## MgMnP2O7 (P-1)
r2SCAN+U results
elastic tensor component C44: 47.2 GPa
elastic tensor component C55: 81.1 GPa
elastic tensor component C66: 74.4 GPa
elastic tensor component C14: 1.3 GPa
elastic tensor component C15: 6.5 GPa
elastic tensor component C16: -3.4 GPa

## perovskite cesium calcium hydride
r²SCAN results
elastic tensor component C11: 51.9 GPa
elastic tensor component C12: 11.3 GPa
elastic tensor component C44: 21.0 GPa

## rhombohedral yttrium oxychloride
r2SCAN+rVV10 results
elastic tensor component C11: 135 GPa
elastic tensor component C12: 47.3 GPa
elastic tensor component C13: 15.7 GPa
elastic tensor component C33: 39.5 GPa
elastic tensor component C44: 9.8 GPa
elastic tensor component C14: 2.0 GPa

## PtPdSr2 (P21/m, #11)
r²SCAN results
elastic tensor component C44: 27.7 GPa
elastic tensor component C55: 21.8 GPa
elastic tensor component C66: 30.1 GPa
elastic tensor component C15: -0.2 GPa
elastic tensor component C25: 2.8 GPa
elastic tensor component C35: 3.1 GPa